DFT results

Al-terminated θ-CuAl2(110) roughened by 0.75 monolayer of its own atoms on random lattice sites (mean of 2 samples, cut with its top layer 1.35 Å above the next (Al) layer, termination variant 1, 163 Å² surface cell) was studied in PBEsol + Boltzmann transport (remark: the same calculation in r2SCAN missed its lab check on pure metals), where its diffuseness 1 - p of electron scattering (share of drift momentum lost, 0 if specular) equals 0.868, its added resistivity times thickness per surface of a thick film (averaged over current directions) equals 10.84 μΩ cm nm, its added resistivity times thickness per surface of a thick film (current along [001]) equals 10.08 μΩ cm nm and its added resistivity times thickness per surface of a thick film (current along [1-10]) equals 11.60 μΩ cm nm.
fcc-Ir(110) + 1 Cl adatom/cell (125 Å² surface cell) was studied in LAK + Boltzmann transport (remark: the same calculation in r2SCAN missed its lab check), where its diffuseness 1 - p of electron scattering (share of drift momentum lost, 0 if specular) equals 0.570, its added resistivity times thickness per surface of a thick film (averaged over current directions) equals 4.04 μΩ cm nm, its added resistivity times thickness per surface of a thick film (current along [1-10]) equals 2.95 μΩ cm nm, its added resistivity times thickness per surface of a thick film (current along [001]) equals 5.13 μΩ cm nm, its diffuse-scattering cross-section per defect equals 10.9 Å² and its rise in resistivity times thickness over the clean surface's, scaled to one defect per nm² equals 0.77 μΩ cm nm.
Within LAK + Boltzmann transport, bcc Mo(211) with an ordered adlayer of one H atom per primitive surface cell (primitive surface cell) (remark: the same calculation in r2SCAN missed its lab check; the layer's order was imposed; the layer has no moiré or disorder to scatter from) is found to have a diffuseness 1 - p of electron scattering (share of drift momentum lost, 0 if specular) of 0.385, an added resistivity times thickness per surface of a thick film (averaged over current directions) of 4.57 μΩ cm nm, an added resistivity times thickness per surface of a thick film (current along [1-1-1]) of 4.00 μΩ cm nm and an added resistivity times thickness per surface of a thick film (current along [01-1]) of 5.14 μΩ cm nm.
P-3m1 Pt2Al3(01-12) under a thin melt-quenched TiN layer (layer of 44 atoms per nm², mean of 2 samples, 151 Å² surface cell) was studied in r2SCAN + Boltzmann transport (remark: this method missed its lab check on pure metals; a learned potential made the layer; so thin a layer can crystallize, which makes the result depend on the cell), where its diffuseness 1 - p of electron scattering (share of drift momentum lost, 0 if specular) equals 0.868, its added resistivity times thickness per surface of a thick film (averaged over current directions) equals 25.06 μΩ cm nm, its added resistivity times thickness per surface of a thick film (current along [2-1-10]) equals 19.02 μΩ cm nm and its added resistivity times thickness per surface of a thick film (current along [01-1-1]) equals 31.13 μΩ cm nm.
Within LAK + Boltzmann transport, the Al termination of CsCl-type RuAl(100) with atomic H adsorbed at a coverage of one atom per cell (142 Å² surface cell) (remark: the same calculation in r2SCAN missed its lab check on pure metals; a wider cell would probably scatter more) is found to have a diffuseness 1 - p of electron scattering (share of drift momentum lost, 0 if specular) of 0.032, an added resistivity times thickness per surface of a thick film of 0.27 μΩ cm nm, a diffuse-scattering cross-section per defect of 2.6 Å² and a rise in resistivity times thickness over the clean surface's, scaled to one defect per nm² of 0.21 μΩ cm nm.
Within LAK + Boltzmann transport, fcc Rh(100) roughened by a half-monolayer strip of its own atoms between two straight steps (steps about 13.4 Å apart, 72 Å² surface cell) (remark: the same calculation in r2SCAN missed its lab check) is found to have a diffuseness 1 - p of electron scattering (share of drift momentum lost, 0 if specular) of 0.647, an added resistivity times thickness per surface of a thick film (averaged over current directions) of 4.27 μΩ cm nm, an added resistivity times thickness per surface of a thick film (current along [011], parallel to the steps) of 3.56 μΩ cm nm and an added resistivity times thickness per surface of a thick film (current along [01-1], across the steps) of 5.00 μΩ cm nm.
Within LAK + Boltzmann transport, hcp Ru(11-20) substrate with a thin melt-and-quench SiC coating (layer of 45 atoms per nm², mean of 2 samples, 80 Å² surface cell) (remark: the same calculation in r2SCAN missed its lab check; a learned potential made the layer) is found to have a diffuseness 1 - p of electron scattering (share of drift momentum lost, 0 if specular) of 0.842, an added resistivity times thickness per surface of a thick film (averaged over current directions) of 6.46 μΩ cm nm, an added resistivity times thickness per surface of a thick film (current along [0001]) of 3.47 μΩ cm nm and an added resistivity times thickness per surface of a thick film (current along [1-100]) of 9.45 μΩ cm nm.
Within PBEsol + SOC + Boltzmann transport, P-3m1 Pt2Al3(01-12) with 15.9 O atoms per nm², deposited at random and annealed (mean of 2 samples, 151 Å² surface cell) (remark: the same calculation in r2SCAN missed its lab check on pure metals) is found to have a diffuseness 1 - p of electron scattering (share of drift momentum lost, 0 if specular) of 0.871, an added resistivity times thickness per surface of a thick film (averaged over current directions) of 25.99 μΩ cm nm, an added resistivity times thickness per surface of a thick film (current along [2-1-10]) of 21.06 μΩ cm nm and an added resistivity times thickness per surface of a thick film (current along [01-1-1]) of 30.92 μΩ cm nm.
Within r2SCAN + Boltzmann transport, L12 Al3Zr(111) with a flat, clean surface (116 Å² surface cell) (remark: this method missed its lab check on pure metals) is found to have a diffuseness 1 - p of electron scattering (share of drift momentum lost, 0 if specular) of 0.492, an added resistivity times thickness per surface of a thick film of 8.63 μΩ cm nm, a diffuseness 1 - p of electron scattering (share of drift momentum lost, 0 if specular) (before relaxation) of 0.510 and an added resistivity times thickness per surface of a thick film (if it were fully diffuse) of 17.56 μΩ cm nm.
Within LAK + Boltzmann transport, atomically smooth, adsorbate-free NiSi(010) with the MnP structure (primitive surface cell) (remark: the same calculation in r2SCAN missed its lab check on pure metals) is found to have a diffuseness 1 - p of electron scattering (share of drift momentum lost, 0 if specular) of 0.379, an added resistivity times thickness per surface of a thick film (averaged over current directions) of 8.25 μΩ cm nm, an added resistivity times thickness per surface of a thick film (current along [100]) of 4.91 μΩ cm nm, an added resistivity times thickness per surface of a thick film (current along [001]) of 11.58 μΩ cm nm, a diffuseness 1 - p of electron scattering (share of drift momentum lost, 0 if specular) (before relaxation) of 0.317 and an added resistivity times thickness per surface of a thick film (if it were fully diffuse) of 21.75 μΩ cm nm.
Within LAK + Boltzmann transport, O/fcc Cu(100) (ordered, one O atom per 1×1 cell) (primitive surface cell) (remark: the same calculation in r2SCAN missed its lab check; the layer's order was imposed; the layer has no moiré or disorder to scatter from) is found to have a diffuseness 1 - p of electron scattering (share of drift momentum lost, 0 if specular) of 0.003 and an added resistivity times thickness per surface of a thick film of 0.04 μΩ cm nm.
Os2Al3-type Ru2Al3(110) with one adsorbed H atom per cell (155 Å² surface cell) was studied in PBEsol + Boltzmann transport (remark: the same calculation in r2SCAN missed its lab check on pure metals), where its diffuseness 1 - p of electron scattering (share of drift momentum lost, 0 if specular) equals 0.531, its added resistivity times thickness per surface of a thick film (averaged over current directions) equals 26.29 μΩ cm nm, its added resistivity times thickness per surface of a thick film (current along [1-10]) equals 20.10 μΩ cm nm, its added resistivity times thickness per surface of a thick film (current along [001]) equals 32.51 μΩ cm nm, its diffuse-scattering cross-section per defect equals 21.5 Å² and its rise in resistivity times thickness over the clean surface's, scaled to one defect per nm² equals 10.66 μΩ cm nm.
Within LAK + Boltzmann transport, hcp Ru(0001) with a N coverage of 7.9 atoms/nm², randomly deposited and annealed (mean of 2 samples, 101 Å² surface cell) (remark: the same calculation in r2SCAN missed its lab check) is found to have a diffuseness 1 - p of electron scattering (share of drift momentum lost, 0 if specular) of 0.784 and an added resistivity times thickness per surface of a thick film of 5.62 μΩ cm nm.
Within PBEsol + SOC + Boltzmann transport, bcc W(100) with one adsorbed W atom per cell (161 Å² surface cell) (remark: the same calculation in r2SCAN missed its lab check; the bare face reconstructs in this cell) is found to have a diffuseness 1 - p of electron scattering (share of drift momentum lost, 0 if specular) of 0.645, an added resistivity times thickness per surface of a thick film of 13.04 μΩ cm nm, a diffuse-scattering cross-section per defect of 35.6 Å² and a rise in resistivity times thickness over the clean surface's, scaled to one defect per nm² of 7.20 μΩ cm nm.
Within PBEsol + SOC + Boltzmann transport, single O adsorbate per surface cell on the (110) surface of CsCl-type IrAl (101 Å² surface cell) (remark: the same calculation in r2SCAN missed its lab check on pure metals; a wider cell would probably scatter more) is found to have a diffuseness 1 - p of electron scattering (share of drift momentum lost, 0 if specular) of 0.266, an added resistivity times thickness per surface of a thick film (averaged over current directions) of 11.55 μΩ cm nm, an added resistivity times thickness per surface of a thick film (current along [001]) of 6.32 μΩ cm nm, an added resistivity times thickness per surface of a thick film (current along [1-10]) of 16.64 μΩ cm nm, a diffuse-scattering cross-section per defect of 7.3 Å² and a rise in resistivity times thickness over the clean surface's, scaled to one defect per nm² of 3.18 μΩ cm nm.
fcc copper (100) surface beneath a thin melt-quenched layer of Cu2O (layer of 38 atoms per nm², mean of 2 samples, 102 Å² surface cell) was studied in PBEsol + Boltzmann transport (remark: the same calculation in r2SCAN missed its lab check; a learned potential made the layer), where its diffuseness 1 - p of electron scattering (share of drift momentum lost, 0 if specular) equals 0.758 and its added resistivity times thickness per surface of a thick film equals 8.70 μΩ cm nm.
bcc Mo(211) under a thin melt-quenched Ta layer (layer of 25 atoms per nm², mean of 2 samples, 146 Å² surface cell) was studied in LAK + Boltzmann transport (remark: the same calculation in r2SCAN missed its lab check; a learned potential made the layer; so thin a layer can crystallize, which makes the result depend on the cell), where its diffuseness 1 - p of electron scattering (share of drift momentum lost, 0 if specular) equals 0.684, its added resistivity times thickness per surface of a thick film (averaged over current directions) equals 8.11 μΩ cm nm, its added resistivity times thickness per surface of a thick film (current along [1-1-1]) equals 6.59 μΩ cm nm and its added resistivity times thickness per surface of a thick film (current along [01-1]) equals 9.63 μΩ cm nm.
Si-terminated A15 Mo3Si(111) with a flat, clean surface (primitive surface cell) was studied in PBEsol + Boltzmann transport (remark: the same calculation in r2SCAN missed its lab check on pure metals), where its diffuseness 1 - p of electron scattering (share of drift momentum lost, 0 if specular) equals 0.967, its added resistivity times thickness per surface of a thick film equals 16.47 μΩ cm nm, its diffuseness 1 - p of electron scattering (share of drift momentum lost, 0 if specular) (before relaxation) equals 0.979 and its added resistivity times thickness per surface of a thick film (if it were fully diffuse) equals 17.03 μΩ cm nm.
MnP-type RhSi(010) with 7.8 O atoms per nm², deposited at random and annealed (mean of 2 samples, 142 Å² surface cell) was studied in r2SCAN + Boltzmann transport (remark: this method missed its lab check on pure metals), where its diffuseness 1 - p of electron scattering (share of drift momentum lost, 0 if specular) equals 0.949, its added resistivity times thickness per surface of a thick film (averaged over current directions) equals 189.07 μΩ cm nm, its added resistivity times thickness per surface of a thick film (current along [100]) equals 330.64 μΩ cm nm and its added resistivity times thickness per surface of a thick film (current along [001]) equals 48.94 μΩ cm nm.
Within PBEsol + Boltzmann transport, Si-terminated fluorite NiSi2(111) under a thin melt-quenched TaN layer (layer of 44 atoms per nm², mean of 2 samples, cut with its top layer 0.78 Å above the next (Ni) layer, 151 Å² surface cell) (remark: the same calculation in r2SCAN missed its lab check on pure metals; a learned potential made the layer) is found to have a diffuseness 1 - p of electron scattering (share of drift momentum lost, 0 if specular) of 0.810 and an added resistivity times thickness per surface of a thick film of 22.94 μΩ cm nm.
Within LAK + Boltzmann transport, bcc Mo(211) under a thin melt-quenched SiO2 layer deposited with about 4 extra O atoms per nm² (layer of 43 atoms per nm², mean of 2 samples, 146 Å² surface cell) (remark: the same calculation in r2SCAN missed its lab check; a learned potential made the layer) is found to have a diffuseness 1 - p of electron scattering (share of drift momentum lost, 0 if specular) of 0.734, an added resistivity times thickness per surface of a thick film (averaged over current directions) of 8.70 μΩ cm nm, an added resistivity times thickness per surface of a thick film (current along [1-1-1]) of 7.66 μΩ cm nm and an added resistivity times thickness per surface of a thick film (current along [01-1]) of 9.75 μΩ cm nm.
clean, flat Si-terminated C40-NbSi2(10-11) surface (cut with its top layer 0.67 Å above the next (Si) layer, primitive surface cell) was studied in PBEsol + Boltzmann transport (remark: the same calculation in r2SCAN missed its lab check on pure metals), where its diffuseness 1 - p of electron scattering (share of drift momentum lost, 0 if specular) equals 0.507, its added resistivity times thickness per surface of a thick film (averaged over current directions) equals 20.26 μΩ cm nm, its added resistivity times thickness per surface of a thick film (current along [1-210]) equals 16.02 μΩ cm nm, its added resistivity times thickness per surface of a thick film (current along [10-1-2]) equals 24.52 μΩ cm nm, its diffuseness 1 - p of electron scattering (share of drift momentum lost, 0 if specular) (before relaxation) equals 0.471 and its added resistivity times thickness per surface of a thick film (if it were fully diffuse) equals 39.99 μΩ cm nm.
thin melt-and-quench SiO2 overlayer on the (110) surface of bcc W (layer of 40 atoms per nm², mean of 2 samples, 114 Å² surface cell) was studied in PBEsol + SOC + Boltzmann transport (remark: the same calculation in r2SCAN missed its lab check; a learned potential made the layer), where its diffuseness 1 - p of electron scattering (share of drift momentum lost, 0 if specular) equals 0.683, its added resistivity times thickness per surface of a thick film (averaged over current directions) equals 10.77 μΩ cm nm, its added resistivity times thickness per surface of a thick film (current along [001]) equals 12.71 μΩ cm nm and its added resistivity times thickness per surface of a thick film (current along [1-10]) equals 8.83 μΩ cm nm.
Within LAK + Boltzmann transport, Si-terminated CaF2-type CoSi2(111) with a single F atom adsorbed per surface supercell (cut with its top layer 0.77 Å above the next (Co) layer, 147 Å² surface cell) (remark: the same calculation in r2SCAN missed its lab check on pure metals) is found to have a diffuseness 1 - p of electron scattering (share of drift momentum lost, 0 if specular) of 0.424, an added resistivity times thickness per surface of a thick film of 8.08 μΩ cm nm, a diffuse-scattering cross-section per defect of 18.5 Å² and a rise in resistivity times thickness over the clean surface's, scaled to one defect per nm² of 3.53 μΩ cm nm.
Pd/Si-terminated Fe2P-type Pd2Si(0001) with one adsorbed O atom per cell (cut with its top layer 1.75 Å above the next (Pd/Si) layer, termination variant 1, 145 Å² surface cell) was studied in r2SCAN + Boltzmann transport (remark: this method missed its lab check on pure metals), where its diffuseness 1 - p of electron scattering (share of drift momentum lost, 0 if specular) equals 0.312, its added resistivity times thickness per surface of a thick film equals 15.54 μΩ cm nm, its diffuse-scattering cross-section per defect equals 36.3 Å² and its rise in resistivity times thickness over the clean surface's, scaled to one defect per nm² equals 18.13 μΩ cm nm.
Al-terminated L12 Al3Sc(100) roughened by 0.5 monolayer of its own atoms on random lattice sites (mean of 2 samples, 134 Å² surface cell) was studied in LAK + Boltzmann transport (remark: the same calculation in r2SCAN missed its lab check on pure metals), where its diffuseness 1 - p of electron scattering (share of drift momentum lost, 0 if specular) equals 0.742 and its added resistivity times thickness per surface of a thick film equals 19.94 μΩ cm nm.
the clean, flat (001) facet of C2/m-structured CuAl with Al termination (cut with its top layer 0.22 Å above the next (Al) layer, termination variant 1, primitive surface cell, cell with β = 125°) was studied in LAK + Boltzmann transport (remark: the same calculation in r2SCAN missed its lab check on pure metals; the bare face reconstructs in a wider cell), where its diffuseness 1 - p of electron scattering (share of drift momentum lost, 0 if specular) equals 0.446, its added resistivity times thickness per surface of a thick film (averaged over current directions) equals 10.48 μΩ cm nm, its added resistivity times thickness per surface of a thick film (current along [010]) equals 5.27 μΩ cm nm, its added resistivity times thickness per surface of a thick film (current along [100]) equals 15.59 μΩ cm nm, its diffuseness 1 - p of electron scattering (share of drift momentum lost, 0 if specular) (before relaxation) equals 0.437 and its added resistivity times thickness per surface of a thick film (if it were fully diffuse) equals 23.50 μΩ cm nm.
single H adsorbate per surface cell on the (010) surface of MnP-type PtSi (134 Å² surface cell) was studied in r2SCAN + Boltzmann transport (remark: this method missed its lab check on pure metals), where its diffuseness 1 - p of electron scattering (share of drift momentum lost, 0 if specular) equals 0.552, its added resistivity times thickness per surface of a thick film (averaged over current directions) equals 16.06 μΩ cm nm, its added resistivity times thickness per surface of a thick film (current along [100]) equals 17.15 μΩ cm nm, its added resistivity times thickness per surface of a thick film (current along [001]) equals 14.94 μΩ cm nm, its diffuse-scattering cross-section per defect equals 32.8 Å² and its rise in resistivity times thickness over the clean surface's, scaled to one defect per nm² equals 9.54 μΩ cm nm.
Within PBEsol + Boltzmann transport, Si3N4/IrAl(110) interface with a thin melt-quenched Si3N4 layer on CsCl-type IrAl (layer of 47 atoms per nm², mean of 2 samples, 101 Å² surface cell) (remark: the same calculation in r2SCAN missed its lab check on pure metals; a learned potential made the layer; a wider cell would probably scatter more) is found to have a diffuseness 1 - p of electron scattering (share of drift momentum lost, 0 if specular) of 0.486, an added resistivity times thickness per surface of a thick film (averaged over current directions) of 19.83 μΩ cm nm, an added resistivity times thickness per surface of a thick film (current along [001]) of 14.82 μΩ cm nm and an added resistivity times thickness per surface of a thick film (current along [1-10]) of 24.67 μΩ cm nm.
Within PBEsol + SOC + Boltzmann transport, fcc iridium (100) surface beneath a thin melt-quenched layer of Al2O3 (layer of 51 atoms per nm², mean of 2 samples, 118 Å² surface cell) (remark: the same calculation in r2SCAN missed its lab check; a learned potential made the layer) is found to have a diffuseness 1 - p of electron scattering (share of drift momentum lost, 0 if specular) of 0.675 and an added resistivity times thickness per surface of a thick film of 5.19 μΩ cm nm.
I4/mmm Pt2Si(112) roughened by 0.5 monolayer of its own atoms on random lattice sites (mean of 2 samples, 137 Å² surface cell) was studied in r2SCAN + Boltzmann transport (remark: this method missed its lab check on pure metals), where its diffuseness 1 - p of electron scattering (share of drift momentum lost, 0 if specular) equals 0.888, its added resistivity times thickness per surface of a thick film (averaged over current directions) equals 26.62 μΩ cm nm, its added resistivity times thickness per surface of a thick film (current along [11-1]) equals 23.85 μΩ cm nm and its added resistivity times thickness per surface of a thick film (current along [1-10]) equals 29.33 μΩ cm nm.
Si-terminated CaF2-type NiSi2(111) with a single S atom adsorbed per surface supercell (cut with its top layer 0.78 Å above the next (Ni) layer, 151 Å² surface cell) was studied in LAK + Boltzmann transport (remark: the same calculation in r2SCAN missed its lab check on pure metals), where its diffuseness 1 - p of electron scattering (share of drift momentum lost, 0 if specular) equals 0.529, its added resistivity times thickness per surface of a thick film equals 16.58 μΩ cm nm, its diffuse-scattering cross-section per defect equals 2.9 Å² and its rise in resistivity times thickness over the clean surface's, scaled to one defect per nm² equals 0.90 μΩ cm nm.